{"formula": "YScGaN3", "sg": "I4mm", "xc": "PBEsol", "remark": "doubtful", "hole eff. mass (directional harmonic avg.) [m0]": 0.394}